Relaxed structures from a DFT study of C on Si's site near the interface of SiO2 on 4H-SiC(11-20)

They can include metastable forms and reference structures, such as a clean host or a free molecule. Learned potentials proposed many of the starting structures, and made any amorphous part.

A periodic cell (C81H4O57Si105, charge -1, net moment 1 μB), relaxed in r2SCAN:
247
Lattice="10.6618 0 0 0 10.0772 0 0.455 0.5969 26.1351" pbc="T T T"
C 8.094 2.117 0.518
Si 2.793 0.159 0.624
C 2.811 2.083 0.589
C 6.404 9.525 0.607
Si 8.108 0.213 0.712
Si 4.562 5.191 0.723
C 4.538 7.078 0.652
C 10.037 7.226 0.735
Si 6.328 7.631 0.665
C 1.075 9.518 0.75
Si 1.009 2.638 0.772
Si 6.318 2.726 0.773
C 0.923 4.535 0.777
C 6.328 4.598 0.817
Si 9.911 5.356 0.786
Si 1.164 7.673 0.887
Si 9.012 2.733 2.14
Si 5.435 0.144 2.159
Si 0.119 0.175 2.223
Si 3.686 2.672 2.193
C 3.673 4.555 2.24
C 7.257 7.111 2.217
Si 9.032 7.775 2.234
C 3.663 9.619 2.192
C 9.002 9.663 2.225
C 5.451 2.039 2.259
C 0.109 2.058 2.26
C 9.018 4.623 2.266
Si 1.899 5.166 2.292
Si 7.239 5.229 2.312
Si 3.712 7.719 2.252
C 1.969 7.037 2.369
Si 2.788 0.169 3.746
C 2.785 2.062 3.746
C 8.124 2.092 3.72
C 6.344 9.621 3.724
Si 8.113 0.199 3.766
Si 1.003 2.682 3.798
Si 6.341 2.685 3.788
C 1.005 4.564 3.82
C 6.339 4.576 3.815
Si 4.567 5.205 3.787
Si 9.898 5.218 3.808
C 4.596 7.102 3.776
C 9.899 7.117 3.78
Si 1.02 7.725 3.828
Si 6.362 7.74 3.76
C 1.015 9.613 3.76
Si 0.122 0.163 5.311
Si 5.458 0.174 5.291
C 0.119 2.059 5.33
C 5.454 2.065 5.322
Si 3.676 2.686 5.301
Si 9.006 2.696 5.297
C 3.68 4.576 5.322
C 9.007 4.583 5.333
Si 1.904 5.207 5.343
Si 7.23 5.213 5.342
C 1.908 7.1 5.347
C 7.237 7.11 5.308
Si 3.684 7.729 5.311
Si 9.012 7.74 5.317
C 3.677 9.618 5.296
C 9.003 9.628 5.3
Si 2.789 0.171 6.847
Si 8.114 0.174 6.839
C 2.787 2.066 6.845
C 8.116 2.068 6.843
C 4.569 7.105 6.843
Si 6.344 7.734 6.846
C 6.339 9.62 6.835
Si 1.009 2.689 6.87
Si 6.339 2.689 6.865
C 1.015 4.578 6.876
C 6.343 4.579 6.878
Si 4.568 5.211 6.861
Si 9.901 5.213 6.863
C 9.898 7.108 6.854
Si 1.013 7.733 6.866
C 1.01 9.619 6.854
C 5.449 2.065 8.409
C 10.78 2.069 8.415
Si 3.671 2.688 8.391
Si 9.004 2.692 8.389
C 3.681 4.577 8.403
C 9.014 4.58 8.395
Si 1.907 5.21 8.409
Si 7.236 5.213 8.411
C 1.904 7.106 8.401
C 7.234 7.107 8.38
Si 3.682 7.731 8.381
Si 9.009 7.733 8.387
C 3.673 9.617 8.388
C 9.003 9.622 8.386
Si 5.447 10.245 8.384
Si 10.783 10.253 8.399
C 2.78 2.061 9.928
C 8.108 2.067 9.93
Si 4.574 5.206 9.941
Si 9.91 5.212 9.922
C 4.574 7.1 9.908
C 9.91 7.106 9.919
Si 1.02 7.733 9.934
Si 6.349 7.735 9.906
C 1.003 9.623 9.94
C 6.331 9.626 9.932
Si 2.781 10.243 9.927
Si 8.112 10.25 9.924
Si 1.006 2.691 9.962
Si 6.332 2.69 9.956
C 1.025 4.578 9.955
C 6.349 4.577 9.961
C 9.024 4.575 11.449
C 7.269 7.106 11.424
Si 3.684 7.719 11.431
C 5.439 2.085 11.52
C 10.762 2.078 11.525
Si 3.656 2.681 11.465
Si 8.991 2.688 11.467
C 3.699 4.563 11.492
Si 1.916 5.211 11.497
Si 7.26 5.218 11.48
C 1.912 7.105 11.469
Si 9.037 7.741 11.452
C 3.664 9.61 11.479
C 8.996 9.623 11.461
Si 5.433 10.254 11.482
Si 10.77 10.257 11.48
C 4.624 7.04 12.901
Si 6.372 7.695 12.938
C 2.72 2.036 12.957
C 8.064 2.033 12.994
Si 4.606 5.174 13.035
Si 9.892 5.233 12.971
C 9.94 7.11 12.995
Si 1.054 7.744 13.015
C 0.979 9.622 13.03
C 6.301 9.595 13.005
Si 2.755 10.231 13.021
Si 8.066 10.211 12.991
Si 0.991 2.722 13.086
Si 6.337 2.712 13.081
C 1.041 4.616 13.066
C 6.454 4.649 13.13
Si 8.886 2.772 14.443
C 8.812 4.687 14.441
C 7.261 5.311 14.387
C 7.252 6.945 14.436
Si 3.839 7.661 14.408
Si 3.57 2.589 14.477
C 2.05 7.198 14.544
Si 8.976 7.652 14.504
C 3.717 9.505 14.514
C 8.941 9.515 14.479
Si 10.647 10.211 14.52
C 5.367 2.019 14.601
C 10.643 2.057 14.601
C 3.72 4.498 14.61
Si 1.941 5.318 14.61
Si 5.461 10.175 14.601
H 8.452 9.895 15.382
O 6.578 4.99 15.603
H 2.873 2.089 15.678
O 4.743 7.179 15.729
O 0.822 5.039 15.769
O 6.233 9.322 15.798
O 5.487 2.704 15.906
Si 5.1 4.323 15.904
Si 9.873 5.322 15.894
O 9.639 6.941 15.871
Si 6.306 7.667 15.939
O 3.061 9.446 15.85
O 0.549 9.48 15.873
O 8.382 2.34 15.965
O 10.936 2.407 16.023
Si 1.76 8.403 15.962
Si 9.61 2.8 16.946
O 9.511 4.42 17.208
O 1.633 7.583 17.342
O 4.623 4.72 17.389
O 6.949 7.367 17.414
O 9.594 2.068 18.352
Si 4.644 4.326 18.946
Si 1.72 7.791 18.934
Si 7.179 8.044 18.883
O 8.605 8.832 18.947
O 5.872 8.976 19.1
O 3.958 2.903 19.212
O 3.277 8.115 19.206
O 0.613 8.9 19.343
O 6.182 4.279 19.409
O 3.878 10.503 19.574
O 3.828 5.4 19.821
O 1.432 6.456 19.815
Si 4.437 9.036 19.829
Si 9.321 2.097 19.938
Si 9.818 9.182 19.987
O 7.229 7.035 20.14
Si 3.354 1.784 20.186
O 1.746 1.931 20.222
O 7.784 2.417 20.276
O 9.697 0.635 20.456
O 10.224 3.188 20.709
Si 6.91 3.686 20.725
Si 2.531 5.696 20.742
Si 1.051 2.95 21.275
O 1.853 4.353 21.312
O 7.786 4.861 21.379
O 9.712 8.379 21.376
O 4.608 8.652 21.39
Si 7.198 6.344 21.603
O 3.75 1.836 21.749
O 5.822 3.294 21.825
O 3.047 6.598 21.99
O 5.674 6.366 22.159
Si 4.423 7.375 22.373
Si 5 2.218 22.68
O 1.046 2.314 22.772
O 8.111 7.011 22.753
Si 8.991 8.361 22.818
O 5.899 0.925 22.969
O 7.996 9.594 23.108
Si 7.191 0.667 23.915
O 8.07 2.035 23.918
O 4.396 7.901 23.895
O 10.037 3.762 24.03
O 10.138 8.292 23.959
O 4.501 2.867 24.055
Si 0.861 3.138 24.156
O 2.22 4.036 24.335
O 7.589 4.565 24.434
Si 8.64 3.306 24.749
Si 3.625 3.667 25.136
Si 3.953 8.351 25.378
Si 10.294 8.983 25.408
O 6.471 10.471 25.364
O 4.317 5.093 25.528
Si 7.76 5.795 25.512
O 7.44 7.418 25.466
O 0.96 9.957 25.518
O 3.861 9.99 25.477
O 9.137 10.116 25.518
O 0.76 2.458 25.626
H 6.005 2.888 25.74
O 9.373 5.646 25.678
O 2.463 7.743 25.698
H 1.906 5.53 26.044

A periodic cell (C81H4O57Si105, charge -2), relaxed in r2SCAN:
247
Lattice="10.6618 0 0 0 10.0772 0 0.455 0.5969 26.1351" pbc="T T T"
C 8.095 2.114 0.516
Si 2.794 0.155 0.629
C 2.813 2.081 0.592
C 6.398 9.527 0.602
Si 8.106 0.208 0.713
Si 4.563 5.188 0.728
C 4.533 7.073 0.652
C 10.033 7.225 0.735
Si 6.321 7.634 0.67
C 1.073 9.516 0.744
Si 1.014 2.637 0.781
Si 6.318 2.722 0.778
C 0.924 4.533 0.776
C 6.328 4.594 0.819
Si 9.911 5.354 0.791
Si 1.161 7.67 0.89
Si 9.015 2.731 2.143
Si 5.434 0.135 2.155
Si 0.123 0.173 2.222
Si 3.687 2.669 2.199
C 3.672 4.552 2.241
C 7.253 7.109 2.215
Si 9.026 7.774 2.239
C 3.662 9.615 2.189
C 9.002 9.661 2.223
C 5.454 2.033 2.261
C 0.113 2.054 2.262
C 9.019 4.62 2.266
Si 1.898 5.164 2.296
Si 7.24 5.228 2.317
Si 3.713 7.72 2.257
C 1.964 7.034 2.37
Si 2.789 0.165 3.743
C 2.788 2.058 3.75
C 8.129 2.089 3.721
C 6.342 9.622 3.726
Si 8.112 0.196 3.771
Si 1.007 2.679 3.803
Si 6.344 2.683 3.791
C 1.004 4.561 3.822
C 6.342 4.575 3.815
Si 4.568 5.203 3.79
Si 9.897 5.216 3.811
C 4.59 7.1 3.779
C 9.893 7.115 3.78
Si 1.015 7.725 3.832
Si 6.356 7.742 3.757
C 1.014 9.611 3.758
Si 0.123 0.157 5.312
Si 5.46 0.175 5.296
C 0.122 2.055 5.332
C 5.459 2.065 5.324
Si 3.681 2.684 5.304
Si 9.009 2.694 5.302
C 3.683 4.573 5.323
C 9.007 4.581 5.335
Si 1.906 5.206 5.346
Si 7.229 5.214 5.343
C 1.903 7.098 5.348
C 7.229 7.11 5.308
Si 3.678 7.728 5.313
Si 9.006 7.741 5.32
C 3.677 9.616 5.297
C 9.004 9.626 5.301
Si 8.114 0.17 6.839
C 2.791 2.064 6.848
C 8.118 2.065 6.845
C 4.564 7.104 6.844
Si 6.341 7.735 6.848
C 6.34 9.619 6.838
Si 2.793 0.169 6.851
Si 1.012 2.688 6.872
Si 6.342 2.688 6.868
C 1.018 4.576 6.877
C 6.343 4.577 6.881
Si 4.568 5.212 6.863
Si 9.903 5.21 6.865
C 9.892 7.106 6.856
Si 1.008 7.733 6.865
C 1.011 9.618 6.857
C 5.451 2.062 8.412
C 10.783 2.067 8.418
Si 3.674 2.687 8.396
Si 9.007 2.691 8.39
C 3.682 4.575 8.406
C 9.017 4.579 8.397
Si 1.907 5.21 8.409
Si 7.239 5.213 8.415
C 1.899 7.105 8.402
C 7.229 7.105 8.381
Si 3.679 7.733 8.383
Si 9.003 7.733 8.387
C 3.674 9.617 8.392
C 9.003 9.621 8.391
Si 5.447 10.242 8.385
Si 10.784 10.253 8.403
C 2.782 2.058 9.933
C 8.111 2.066 9.934
Si 4.577 5.203 9.942
Si 9.909 5.213 9.922
C 4.57 7.098 9.909
C 9.906 7.105 9.921
Si 1.019 7.733 9.935
Si 6.344 7.736 9.905
C 1.005 9.621 9.943
C 6.33 9.626 9.938
Si 2.783 10.238 9.93
Si 8.115 10.249 9.928
Si 1.009 2.689 9.964
Si 6.334 2.69 9.957
C 1.026 4.576 9.958
C 6.354 4.576 9.963
C 7.266 7.105 11.423
Si 3.68 7.72 11.43
C 5.442 2.085 11.525
C 10.765 2.076 11.529
Si 3.66 2.68 11.466
Si 8.994 2.687 11.47
C 3.701 4.563 11.494
C 9.026 4.573 11.452
Si 1.918 5.211 11.499
Si 7.261 5.218 11.478
C 1.908 7.104 11.471
Si 9.033 7.743 11.452
C 3.664 9.609 11.487
C 8.997 9.623 11.466
Si 5.433 10.255 11.492
Si 10.771 10.256 11.479
C 4.624 7.041 12.902
Si 6.374 7.696 12.936
C 2.721 2.035 12.961
C 8.065 2.03 12.998
Si 4.606 5.176 13.033
Si 9.894 5.23 12.971
C 9.938 7.109 12.997
Si 1.052 7.745 13.012
C 0.981 9.622 13.034
C 6.307 9.592 13.013
Si 2.759 10.232 13.028
Si 8.069 10.207 12.995
Si 0.991 2.722 13.088
Si 6.337 2.71 13.084
C 1.043 4.616 13.069
C 6.456 4.649 13.134
Si 8.888 2.772 14.442
C 8.813 4.688 14.445
C 7.262 5.312 14.388
C 7.252 6.943 14.437
Si 3.839 7.663 14.406
Si 3.571 2.589 14.478
C 2.051 7.198 14.545
Si 8.975 7.653 14.502
C 3.718 9.507 14.522
C 8.945 9.515 14.487
Si 10.651 10.21 14.522
C 5.367 2.017 14.602
C 10.645 2.056 14.606
C 3.722 4.498 14.612
Si 1.944 5.318 14.606
Si 5.462 10.177 14.6
H 8.458 9.895 15.391
O 6.579 4.991 15.609
H 2.874 2.098 15.683
O 4.742 7.176 15.729
O 0.825 5.041 15.771
O 6.232 9.321 15.805
O 5.489 2.704 15.914
Si 5.101 4.321 15.9
Si 9.876 5.324 15.891
O 9.637 6.942 15.874
Si 6.304 7.667 15.933
O 3.069 9.435 15.869
O 0.554 9.483 15.881
O 8.383 2.345 15.969
O 10.937 2.406 16.033
Si 1.762 8.402 15.96
Si 9.61 2.805 16.946
O 9.516 4.426 17.211
O 1.63 7.577 17.342
O 4.623 4.721 17.389
O 6.945 7.365 17.415
O 9.586 2.076 18.357
Si 4.644 4.323 18.941
Si 1.72 7.786 18.93
Si 7.176 8.043 18.878
O 8.604 8.832 18.949
O 5.872 8.977 19.106
O 3.948 2.905 19.212
O 3.275 8.114 19.208
O 0.614 8.895 19.344
O 6.182 4.265 19.407
O 3.877 10.502 19.572
O 3.834 5.399 19.822
O 1.435 6.452 19.813
Si 4.435 9.035 19.83
Si 9.32 2.097 19.941
Si 9.819 9.18 19.987
O 7.226 7.032 20.135
Si 3.352 1.782 20.187
O 1.744 1.923 20.228
O 7.785 2.413 20.293
O 9.7 0.634 20.453
O 10.225 3.187 20.714
Si 6.907 3.684 20.729
Si 2.535 5.693 20.74
Si 1.052 2.946 21.28
O 1.859 4.347 21.305
O 7.783 4.863 21.375
O 9.717 8.376 21.375
O 4.601 8.653 21.392
Si 7.195 6.346 21.6
O 3.754 1.833 21.748
O 5.814 3.304 21.826
O 3.045 6.596 21.987
O 5.67 6.368 22.154
Si 4.42 7.375 22.377
Si 5.002 2.218 22.683
O 8.108 7.016 22.745
O 1.048 2.314 22.776
Si 8.992 8.363 22.817
O 5.913 0.931 22.954
O 8.004 9.602 23.091
Si 7.202 0.673 23.91
O 8.078 2.043 23.908
O 4.39 7.897 23.896
O 10.042 3.763 24.031
O 10.134 8.288 23.959
O 4.499 2.861 24.056
Si 0.865 3.139 24.164
O 2.227 4.033 24.331
O 7.593 4.567 24.432
Si 8.644 3.309 24.755
Si 3.629 3.662 25.144
O 6.476 10.474 25.35
Si 3.949 8.347 25.385
Si 10.29 8.981 25.412
O 4.322 5.09 25.525
Si 7.759 5.794 25.519
O 7.435 7.415 25.465
O 0.957 9.951 25.507
O 3.858 9.986 25.473
O 9.131 10.115 25.511
O 0.764 2.458 25.629
H 6.008 2.894 25.74
O 9.373 5.644 25.68
O 2.458 7.739 25.697
H 1.909 5.529 26.045

A periodic cell (C81H4O57Si105, charge -1, net moment 1 μB), relaxed in r2SCAN:
247
Lattice="10.6618 0 0 0 10.0772 0 0.455 0.5969 26.1351" pbc="T T T"
C 8.092 2.114 0.52
Si 2.794 0.155 0.624
C 2.81 2.079 0.584
C 6.406 9.518 0.614
Si 8.106 0.211 0.717
Si 4.561 5.187 0.721
C 4.54 7.077 0.657
C 10.039 7.222 0.742
Si 6.332 7.622 0.664
Si 1.005 2.632 0.765
Si 6.317 2.723 0.767
C 0.92 4.529 0.779
C 6.326 4.595 0.811
Si 9.909 5.351 0.788
C 1.077 9.514 0.763
Si 1.165 7.668 0.892
Si 9.006 2.727 2.141
Si 5.435 0.147 2.165
Si 0.113 0.169 2.231
Si 3.682 2.666 2.188
C 3.671 4.55 2.237
C 7.256 7.105 2.221
Si 9.033 7.768 2.239
C 3.662 9.614 2.196
C 9 9.656 2.23
C 5.448 2.035 2.252
C 0.105 2.053 2.257
C 9.013 4.619 2.267
Si 1.897 5.159 2.293
Si 7.235 5.221 2.309
Si 3.706 7.709 2.254
C 1.97 7.029 2.373
C 2.778 2.055 3.739
C 8.118 2.084 3.72
C 6.342 9.611 3.725
Si 2.787 0.162 3.755
Si 8.113 0.191 3.765
Si 0.996 2.675 3.798
Si 6.335 2.677 3.785
C 1.001 4.557 3.818
C 6.333 4.567 3.807
Si 4.562 5.194 3.786
Si 9.894 5.208 3.812
C 4.597 7.095 3.776
C 9.9 7.111 3.785
Si 1.021 7.714 3.831
Si 6.365 7.727 3.77
C 1.013 9.605 3.767
Si 0.118 0.162 5.319
Si 5.449 0.16 5.293
C 0.112 2.053 5.325
C 5.446 2.053 5.311
Si 3.667 2.676 5.3
Si 8.999 2.688 5.301
C 3.669 4.567 5.315
C 9.001 4.575 5.331
Si 1.895 5.196 5.347
Si 7.224 5.201 5.338
C 7.237 7.098 5.31
Si 3.684 7.717 5.318
Si 9.008 7.727 5.326
C 3.673 9.606 5.295
C 8.998 9.619 5.303
C 1.905 7.092 5.351
Si 2.783 0.159 6.85
C 2.776 2.053 6.836
C 8.108 2.06 6.84
C 4.567 7.091 6.846
C 6.335 9.606 6.834
Si 8.111 0.165 6.852
Si 0.998 2.679 6.874
Si 6.329 2.678 6.86
C 1.002 4.567 6.874
C 6.333 4.567 6.855
Si 4.559 5.195 6.861
Si 9.889 5.202 6.874
C 9.897 7.099 6.858
Si 1.012 7.719 6.881
Si 6.343 7.717 6.854
C 1.004 9.608 6.856
C 5.439 2.049 8.389
C 10.767 2.058 8.41
Si 3.661 2.674 8.39
Si 8.99 2.684 8.401
C 3.664 4.562 8.388
C 8.997 4.571 8.396
Si 1.891 5.197 8.419
Si 7.219 5.193 8.4
C 1.901 7.095 8.407
C 7.233 7.09 8.382
Si 3.68 7.712 8.392
Si 9.005 7.72 8.402
C 3.668 9.601 8.385
C 8.997 9.611 8.387
Si 5.446 10.232 8.392
Si 10.773 10.242 8.405
C 2.76 2.046 9.914
C 8.1 2.06 9.936
Si 6.315 2.675 9.947
C 0.99 4.573 9.948
C 6.337 4.562 9.913
Si 4.559 5.183 9.938
Si 9.88 5.202 9.945
C 4.575 7.082 9.908
C 9.904 7.1 9.931
Si 1.014 7.723 9.948
Si 6.355 7.703 9.934
C 0.996 9.615 9.942
C 6.335 9.592 9.922
Si 2.776 10.232 9.936
Si 8.106 10.241 9.936
Si 0.99 2.687 9.966
C 7.274 7.074 11.449
Si 3.696 7.696 11.449
C 5.409 2.009 11.461
C 10.755 2.083 11.527
Si 3.646 2.67 11.452
Si 8.979 2.696 11.492
C 3.632 4.552 11.451
C 9.007 4.579 11.479
Si 1.886 5.205 11.493
Si 7.204 5.164 11.507
C 1.913 7.101 11.471
Si 9.031 7.731 11.476
C 3.659 9.585 11.472
C 8.995 9.622 11.467
Si 5.431 10.211 11.472
Si 10.769 10.262 11.492
C 6.281 4.498 12.905
C 4.645 7.011 12.908
C 2.719 2.045 12.959
C 8.052 2.053 13.012
Si 6.29 2.706 12.998
Si 4.609 5.124 12.977
Si 9.883 5.261 13.013
C 9.953 7.14 13.016
Si 6.404 7.645 12.991
Si 1.069 7.755 13.024
C 0.988 9.638 13.031
C 6.314 9.573 13.009
Si 2.762 10.238 13.016
Si 8.069 10.232 13.005
Si 0.991 2.746 13.09
C 1.035 4.638 13.085
Si 3.873 7.663 14.407
C 5.367 2.029 14.55
Si 3.585 2.615 14.478
Si 8.867 2.835 14.469
C 2.077 7.22 14.545
C 3.739 9.51 14.494
C 8.977 9.574 14.49
Si 10.671 10.267 14.523
C 10.641 2.106 14.6
C 3.752 4.517 14.589
C 8.894 4.768 14.557
Si 2.002 5.334 14.619
C 7.356 7.029 14.577
Si 9.06 7.727 14.565
Si 5.469 10.205 14.588
C 7.556 5.537 14.786
H 8.482 9.959 15.389
H 2.898 2.118 15.688
O 4.793 7.233 15.738
O 5.611 2.766 15.8
Si 5.201 4.376 15.846
O 6.692 5.088 15.775
O 6.232 9.418 15.832
O 3.089 9.476 15.829
O 0.969 5.064 15.854
O 9.796 7 15.894
O 0.587 9.532 15.869
O 8.41 2.404 16.006
O 0.303 2.457 16.014
Si 10.025 5.371 15.954
Si 6.337 7.772 15.989
Si 1.786 8.439 15.952
Si 9.659 2.856 16.96
O 9.617 4.474 17.266
O 4.648 4.698 17.342
O 1.672 7.646 17.349
O 6.961 7.465 17.469
O 9.642 2.097 18.358
Si 4.666 4.323 18.895
Si 1.766 7.818 18.939
Si 7.212 8.124 18.929
O 8.649 8.892 18.983
O 4.002 2.889 19.181
O 3.336 8.093 19.222
O 5.915 9.065 19.175
O 6.197 4.292 19.398
O 0.67 8.931 19.382
O 3.823 10.493 19.578
O 3.839 5.379 19.79
O 1.458 6.475 19.802
Si 9.352 2.131 19.936
Si 4.454 9.061 19.853
Si 9.872 9.228 20.011
Si 3.359 1.805 20.165
O 1.756 1.982 20.205
O 7.261 7.091 20.167
O 7.809 2.433 20.269
O 9.754 0.682 20.48
O 10.234 3.236 20.718
Si 6.927 3.701 20.707
Si 2.559 5.706 20.718
Si 1.063 2.987 21.268
O 1.872 4.383 21.325
O 7.798 4.879 21.366
O 9.742 8.42 21.398
O 4.616 8.685 21.42
Si 7.224 6.362 21.606
O 3.766 1.86 21.728
O 5.858 3.298 21.828
O 3.08 6.603 21.97
O 5.702 6.39 22.17
Si 4.442 7.388 22.371
Si 5.011 2.231 22.666
O 1.059 2.332 22.762
O 8.15 7.005 22.764
Si 9.007 8.368 22.825
O 5.891 0.928 22.981
O 7.991 9.583 23.131
Si 7.181 0.662 23.92
O 8.068 2.024 23.931
O 4.4 7.893 23.904
O 4.499 2.875 24.044
O 10.035 3.759 24.032
O 10.151 8.297 23.971
Si 0.862 3.141 24.148
O 2.215 4.045 24.345
O 7.589 4.559 24.434
Si 8.64 3.3 24.747
Si 3.624 3.667 25.127
Si 3.954 8.347 25.379
Si 10.299 8.983 25.418
O 6.465 10.465 25.377
O 4.315 5.091 25.529
Si 7.761 5.792 25.505
O 7.442 7.416 25.467
O 0.963 9.958 25.535
O 3.861 9.987 25.482
O 9.142 10.113 25.53
O 0.76 2.453 25.619
H 6.006 2.884 25.734
O 9.372 5.646 25.678
O 2.464 7.742 25.704
H 1.901 5.526 26.046

A periodic cell (C81H4O57Si105, charge -1, net moment 1 μB), relaxed in r2SCAN:
247
Lattice="10.6618 0 0 0 10.0772 0 0.455 0.5969 26.1351" pbc="T T T"
C 8.095 2.115 0.521
Si 2.796 0.156 0.623
C 2.811 2.08 0.587
C 6.409 9.519 0.613
Si 8.11 0.212 0.714
Si 4.564 5.188 0.722
C 4.543 7.078 0.658
C 10.041 7.223 0.739
Si 6.335 7.624 0.665
Si 1.007 2.633 0.764
Si 6.32 2.725 0.768
C 0.923 4.531 0.78
C 6.329 4.597 0.816
Si 9.912 5.353 0.787
C 1.078 9.515 0.759
Si 1.167 7.67 0.889
Si 9.009 2.729 2.14
Si 5.438 0.149 2.164
Si 0.116 0.171 2.228
Si 3.685 2.668 2.189
C 3.675 4.552 2.24
C 7.259 7.108 2.222
Si 9.036 7.771 2.237
C 3.665 9.616 2.196
C 9.003 9.658 2.228
C 5.451 2.038 2.255
C 0.108 2.055 2.257
C 9.017 4.621 2.268
Si 1.901 5.161 2.293
Si 7.238 5.223 2.312
Si 3.709 7.712 2.253
C 1.972 7.032 2.372
C 2.782 2.058 3.74
C 8.122 2.087 3.718
C 6.345 9.615 3.724
Si 2.79 0.165 3.753
Si 8.116 0.193 3.763
Si 1 2.678 3.797
Si 6.339 2.68 3.787
C 1.006 4.56 3.819
C 6.338 4.571 3.815
Si 4.566 5.198 3.789
Si 9.898 5.211 3.811
C 4.6 7.098 3.777
C 9.903 7.113 3.784
Si 1.025 7.717 3.829
Si 6.368 7.73 3.771
C 1.016 9.607 3.765
Si 0.121 0.165 5.316
Si 5.452 0.164 5.292
C 0.116 2.056 5.325
C 5.451 2.057 5.315
Si 3.672 2.68 5.301
Si 9.004 2.69 5.298
C 3.676 4.571 5.322
C 9.007 4.578 5.331
Si 1.901 5.199 5.348
Si 7.23 5.205 5.346
C 7.24 7.102 5.313
Si 3.687 7.721 5.318
Si 9.011 7.731 5.324
C 3.675 9.61 5.294
C 9 9.622 5.3
C 1.909 7.096 5.351
Si 2.785 0.163 6.847
Si 8.114 0.168 6.848
C 2.782 2.058 6.837
C 8.112 2.062 6.835
C 4.57 7.097 6.848
C 6.337 9.611 6.833
Si 1.004 2.682 6.872
Si 6.335 2.683 6.863
C 1.01 4.571 6.876
C 6.341 4.572 6.874
Si 4.566 5.201 6.869
Si 9.896 5.205 6.871
C 9.899 7.102 6.856
Si 1.015 7.722 6.88
Si 6.346 7.723 6.856
C 1.006 9.611 6.853
C 5.444 2.059 8.393
C 10.773 2.06 8.409
Si 3.667 2.68 8.39
Si 8.997 2.685 8.393
C 3.678 4.569 8.402
C 9.009 4.572 8.394
Si 1.903 5.201 8.419
Si 7.232 5.203 8.419
C 1.903 7.098 8.406
C 7.232 7.098 8.388
Si 3.68 7.719 8.393
Si 9.008 7.723 8.4
C 3.668 9.608 8.381
C 8.998 9.612 8.381
Si 5.445 10.24 8.389
Si 10.774 10.242 8.403
C 2.771 2.054 9.913
C 8.101 2.056 9.92
Si 6.326 2.683 9.949
Si 9.904 5.203 9.933
C 4.571 7.091 9.912
C 9.904 7.096 9.925
Si 1.012 7.721 9.949
Si 6.349 7.72 9.939
C 0.994 9.614 9.938
C 6.326 9.609 9.921
Si 2.773 10.236 9.932
Si 8.103 10.237 9.928
Si 0.998 2.683 9.966
C 1.022 4.57 9.953
C 6.345 4.57 9.957
Si 4.572 5.199 9.953
C 9.016 4.567 11.444
C 5.418 2.058 11.47
C 10.756 2.07 11.519
Si 3.653 2.676 11.455
Si 8.983 2.678 11.467
C 3.7 4.557 11.496
Si 1.914 5.203 11.507
Si 7.249 5.211 11.502
C 1.904 7.096 11.475
C 7.256 7.101 11.456
Si 3.684 7.703 11.455
Si 9.022 7.723 11.476
C 3.654 9.595 11.461
C 8.987 9.608 11.453
Si 5.418 10.247 11.466
Si 10.759 10.246 11.491
C 2.717 2.031 12.934
C 4.627 7.03 12.915
C 8.064 2.011 12.972
Si 6.317 2.65 13.037
Si 9.876 5.225 12.98
C 9.913 7.104 13.015
Si 1.032 7.73 13.032
Si 6.376 7.728 13.011
C 0.977 9.61 13.023
C 6.268 9.641 12.983
Si 2.744 10.223 13.003
Si 8.055 10.203 12.993
Si 0.993 2.719 13.083
C 6.451 4.53 13.092
C 1.032 4.611 13.061
Si 4.629 5.164 13.051
C 7.299 4.763 14.341
Si 8.922 2.692 14.432
C 8.831 4.574 14.42
Si 3.844 7.66 14.424
Si 3.556 2.595 14.462
C 2.045 7.192 14.55
C 7.2 7.295 14.514
Si 8.912 7.693 14.532
C 3.696 9.507 14.484
C 8.981 9.565 14.465
Si 10.673 10.213 14.531
C 5.338 2.024 14.572
C 10.694 2.03 14.603
C 3.714 4.499 14.615
Si 1.928 5.318 14.618
Si 5.425 10.21 14.601
H 8.466 9.934 15.361
O 6.609 4.905 15.537
H 2.848 2.082 15.651
O 0.791 5.031 15.754
O 4.73 7.252 15.768
O 3.023 9.479 15.806
O 5.465 2.681 15.889
Si 5.115 4.307 15.892
Si 9.833 5.31 15.873
O 9.616 6.924 15.863
Si 6.289 7.836 15.944
O 0.531 9.457 15.891
O 6.106 9.507 15.916
O 8.403 2.282 15.956
O 0.291 2.417 16.021
Si 1.755 8.401 15.959
Si 9.614 2.792 16.931
O 9.48 4.409 17.194
O 4.673 4.733 17.381
O 6.924 7.486 17.429
O 1.665 7.594 17.352
O 9.611 2.075 18.35
Si 4.668 4.332 18.933
Si 1.754 7.803 18.939
Si 7.196 8.113 18.894
O 8.633 8.885 18.969
O 3.989 2.901 19.186
O 3.32 8.098 19.221
O 5.909 9.053 19.192
O 6.197 4.287 19.425
O 0.655 8.918 19.362
O 3.828 10.499 19.57
O 3.838 5.387 19.821
O 1.451 6.471 19.822
Si 9.343 2.117 19.932
Si 4.443 9.06 19.85
Si 9.857 9.216 19.994
O 7.264 7.066 20.13
Si 3.358 1.804 20.164
O 1.755 1.976 20.208
O 7.806 2.424 20.289
O 9.749 0.669 20.474
O 10.232 3.224 20.705
Si 6.933 3.696 20.732
Si 2.549 5.706 20.741
Si 1.057 2.979 21.267
O 1.862 4.376 21.335
O 7.804 4.88 21.379
O 9.74 8.412 21.386
O 4.584 8.693 21.424
Si 7.222 6.367 21.583
O 3.769 1.862 21.727
O 5.862 3.302 21.852
O 3.07 6.599 21.996
O 5.697 6.4 22.144
Si 4.436 7.391 22.371
Si 5.009 2.226 22.672
O 8.134 7.018 22.749
O 1.05 2.326 22.763
Si 9.005 8.371 22.814
O 5.889 0.923 22.983
O 7.999 9.591 23.125
Si 7.183 0.663 23.918
O 8.065 2.028 23.931
O 4.413 7.89 23.908
O 10.035 3.761 24.034
O 10.147 8.295 23.965
O 4.496 2.865 24.052
Si 0.861 3.139 24.147
O 2.215 4.042 24.344
O 7.588 4.561 24.437
Si 8.64 3.302 24.746
Si 3.624 3.666 25.129
Si 3.959 8.348 25.378
Si 10.3 8.982 25.411
O 6.469 10.464 25.377
O 4.318 5.09 25.531
Si 7.763 5.794 25.507
O 7.445 7.417 25.469
O 0.965 9.957 25.531
O 3.864 9.987 25.482
O 9.145 10.115 25.528
O 0.76 2.453 25.619
H 6.007 2.884 25.737
O 9.374 5.646 25.679
O 2.468 7.742 25.703
H 1.904 5.528 26.046
